First-principles data

Ca3Tl2I8 [#12]
functional: r2SCAN+rVV10
formation energy per atom: -1.47 eV per atom

Tl4AuDy5 [#123]
functional: DFT-r2SCAN
crystal density: 11.72 g/cm³
energy relative to competing phases: 17 meV per atom
D(EF): 0.62 per eV per atom

CdSb2F8 [#12]
functional: optB86b-vdW
crystal density: 4.86 g/cm³
energy relative to competing phases: 18 meV per atom

Ti2VMo2 [I4/mmm]
functional: DFT-r2SCAN
formation energy per atom: -0.04 eV per atom

Zn2CdO3 [#9]
functional: Boltzmann equation in r2SCAN
Wigner coherence term as a fraction of the total lattice thermal conductivity at 300 K (r2SCAN, Boltzmann transport): 2.11 %
ratio of largest to smallest principal lattice thermal conductivity at 300 K from the phonon Boltzmann equation at the r²SCAN level: 1.19
minimum over directions of the lattice thermal conductivity κl at 300 K from r2SCAN Boltzmann transport: 9.23 W/m·K
mean relative spectral width of the phonon modes at 300 K from Boltzmann transport theory at the r²SCAN level: 1.04 %
κl,avg at T = 300 K (r²SCAN): 10.2 W/m·K

Bi4CuLa2 [#115]
functional: DFT-r2SCAN
magnetic moment: 0.00 Bohr magnetons per atom

half-Heusler AlLiSi
functional: DFT-HSE06
calculated smallest direct gap: 2.29 eV
crystal density: 2.00 g/cm³
energy relative to competing phases: -99 meV per atom

PbHf3N [#63]
functional: r2SCAN, intrinsic part, bands filled at 300 K
SHC for spin along the spin-current direction (r2SCAN): 169 ħ/e S/cm
σSH (r2SCAN): -661 ħ/e S/cm

Li2CaSiO4 [I-42m]
functional: DFT-r2SCAN
crystal density: 2.96 g/cm³
energy relative to competing phases: -18 meV per atom
cohesive energy per atom: 5.55 eV per atom

MgCd2S3 [Cmc21]
functional: DFT-r2SCAN
magnetic moment: 0.00 Bohr magnetons per atom

Ir2Ti2Pr [#139]
functional: DFT-r2SCAN
B0: 148 GPa

GaCdSbTe [#29], temperature: 300
functional: Boltzmann equation in r2SCAN+rVV10
Tr(κL)/3 at 300 K from DFT (r2SCAN) and the Boltzmann transport equation: 4.18 W/m·K
minimum over directions of the lattice thermal conductivity κl at 300 K from r2SCAN Boltzmann transport: 3.95 W/m·K
ratio of largest to smallest principal lattice thermal conductivity at 300 K from the phonon Boltzmann equation at the r²SCAN level: 1.16
mean relative spectral width of the phonon modes at 300 K from Boltzmann transport theory at the r²SCAN level: 1.40 %
Wigner coherence term as a fraction of the total lattice thermal conductivity at 300 K (r2SCAN, Boltzmann transport): 2.00 %

PtFeCa2O6 [#14]
functional: r2SCAN+U
Λ50 (r2SCAN+U phonon BTE, 300 K): 32.4 nm
r2SCAN+U BTE 4ph share of heat-carrying phonon scattering at T = 300 K: 5.5 %

Ag2HgSiTe2Se2 [C2]
functional: HSEsol
mean atomic volume: 27.7 Å^3/atom

B1 MgSe
functional: HSE06+D3
calculated smallest direct gap: 3.94 eV
crystal density: 4.43 g/cm³
energy relative to competing phases: -723 meV per atom
observed: density 4.21 g/cm³ (rock salt); MgSe (zinc blende, F-43m): band gap 4.05 eV (300 K)

YLa2O3 [#164]
functional: DFT-r2SCAN
crystal density: 7.19 g/cm³
energy relative to competing phases: 66 meV per atom
cohesive energy per atom: 6.49 eV per atom
D(EF): 0.48 per eV per atom